Computed values

ScRhTe (F-43m)
functional: AMSET without the carriers' screening of phonons (r²SCAN's bands fitted to HSE06's, with spin-orbit coupling)
fraction of electron scattering due to polar phonons in the pure crystal at 600 K: 94 %
best-to-worst-axis S²σ ratio at 600 K from AMSET, at the electron concentration that maximizes the best-axis S²σ: 1.0
n-type PF_max at 600 K (AMSET, best axis): 63.9 μW/(cm K²)
AMSET n-type conductivity at 600 K for n = 10¹⁹ cm⁻³: 75 S/cm
AMSET-calculated mobility at 600 K for an electron concentration of 10¹⁹ cm⁻³: 47 cm²/(V s)